Simulation summary

When BaAg$_{2}$VSeS$_{3}$ (P1) is calculated with DFT (r2SCAN) (remark: doubtful: it includes the strain energy of another functional's geometry), the enthalpy of formation is -1.03 eV per atom. We ran PET-MAD-S 1.6+D3(BJ) (machine-learned potential) on AlIn$_{2}$GaSe$_{2}$S$_{2}$ (Cm) and found that its enthalpy of formation is -0.73 eV per atom.